First-principles data

Calculations on a Hf<sub>Y</sub><sup>0</sup> center in Y<sub>2</sub>HfP<sub>3</sub> [No. 139] (30-atom cell, μ<sub>i</sub> = μ<sub>i</sub>(pure element)) with DFT-PBEsol yield a defect formation energy of 0.76 eV.